Calculated properties

* MnPSe in Pmn2_1: HISS calculated lowest direct bandgap 0.890 eV, directionally averaged hole effective mass (harmonic mean) 0.390 m₀
* Hf2N2Se in P63/mmc: LMBJ calculated lowest direct bandgap 2.726 eV
* Cu3Pt in Pm-3m, uniaxial strain ε = +3% along [110]: DFT-PBEsol softest optical mode frequency at q = 0 (negative if unstable) 133.0 1/cm
* Cu2Li3Zr3 in P-62m: hybrid DFT (HSE06) formation energy 0.2 eV/atom